Calculated properties

MgMn4N5 in I4/m was studied in r2SCAN meta-GGA, where its largest atomic moment equals 3.17 μB, its magnetisation equals 0.00 T, its size of the spin polarisation at Fermi level equals 0.00 % and its lead of parallel spins over the best other order equals -92 meV per magnetic atom.

Within r2SCAN meta-GGA, the (116) surface of Y3Ni8Ge8 in I4/mmm (no spin) is found to have a surface energy of 1.32 J/m².

Within r2SCAN meta-GGA, zirconium arsenide (Zr12As13) in P-3m1 is found to have an energy of formation of -1.25 eV per atom.

rubidium potassium selenide (RbKSe2) in P-62m was studied in r2SCAN+rVV10, where its net moment equals 0.00 μB per atom.